## Sr24BiSb7(BO3)8 (P-3m1)
r²SCANh results
calculated band gap including spin-orbit coupling: 2.68 eV
ρ: 4.47 g cm⁻³
energy above the convex hull of competing phases: 0 meV atom⁻¹

## tetragonal LiAg23(PO4)8 (I-4, #82)
r²SCANh results
calculated band gap including spin-orbit coupling: 1.52 eV
ρ: 6.27 g cm⁻³
energy above the convex hull of competing phases: 12 meV atom⁻¹